First-principles data

## Pt6Lu2B in P4/mmm
r2SCAN results
heat of formation: -1.00 eV atom⁻¹

## Cs2Cr7S8 in C2/m
r2SCAN results
heat of formation: -0.95 eV atom⁻¹

## WNCl2 in Cmcm
r²SCAN+U+rVV10 results
heat of formation: -0.55 eV atom⁻¹

## Fe3BiLi2O8 in R-3m
r²SCAN+U results
heat of formation: -1.63 eV atom⁻¹

## In2ZnPt in Cmcm
r2SCAN results
heat of formation: -0.33 eV atom⁻¹

## Mo2VC2 in R-3m
r2SCAN results
heat of formation: -0.25 eV atom⁻¹

## Sn2AgSbSe4 in Cmmm
HSEsol results
heat of formation: -0.29 eV atom⁻¹

## PbB26O40 in C2
HSE06 results
heat of formation: -2.42 eV atom⁻¹

## Sr3AsCl3 in Pm-3m
r2SCAN results
heat of formation: -2.35 eV atom⁻¹

## Mg5S4F2 in P-4m2
PBE results
heat of formation: -1.97 eV atom⁻¹

## Os2Lu in Fd-3m
r2SCAN results
heat of formation: -0.35 eV atom⁻¹

## Cs6AgSbTe in P-6
r²SCAN+rVV10 results
heat of formation: -0.63 eV atom⁻¹

## CaAgBi in P63mc
r2SCAN results
heat of formation: -0.65 eV atom⁻¹

## NbZr2CoS6 in P6322
r2SCAN results
heat of formation: -1.38 eV atom⁻¹

## PtPbF6 in R-3
r²SCAN+rVV10 results
heat of formation: -2.03 eV atom⁻¹

## YAgCs2Cl6 in Fm-3m
r2SCAN results
heat of formation: -2.17 eV atom⁻¹

## U2PN2 in P-3m1
r2SCAN results
heat of formation: -1.60 eV atom⁻¹

## Al2CoMg in Cmcm
PBE results
heat of formation: -0.26 eV atom⁻¹

## SnIrHfLi in F-43m
r2SCAN results
heat of formation: -0.81 eV atom⁻¹

## BiAuLi2 in P63/mmc
r2SCAN results
heat of formation: -0.43 eV atom⁻¹

## V3Ra2K2F12 in I4/mmm
r²SCAN+rVV10 results
heat of formation: -3.45 eV atom⁻¹

## CaNa2C in Fm-3m
r²SCAN+rVV10 results
heat of formation: 0.99 eV atom⁻¹

## NaMnZr2F11 in C2/m
r²SCAN+U results
heat of formation: -3.73 eV atom⁻¹

## AuLaO in R-3m
r²SCAN+rVV10 results
heat of formation: -2.33 eV atom⁻¹

## Ga3Co2Eu in Cmcm
PBE results
heat of formation: -0.40 eV atom⁻¹

## Fe2BaGe2 in I4/mmm
r2SCAN results
heat of formation: -0.23 eV atom⁻¹

## In3Au2Sb in I-42d
r2SCAN results
heat of formation: -0.21 eV atom⁻¹

## lutetium oxybromide in Pmmn
r²SCAN+D4 results
heat of formation: -3.15 eV atom⁻¹

## V2NbO6 in P42/mnm
r2SCAN results
heat of formation: -2.75 eV atom⁻¹

## PtCOI2 in C2/c
r²SCAN+D4 results
heat of formation: -0.43 eV atom⁻¹

## Mo2Nb4Ti3Se in Cmcm
r2SCAN results
heat of formation: -0.30 eV atom⁻¹

## SnZrCd2O6 in R3
r2SCAN results
heat of formation: -2.17 eV atom⁻¹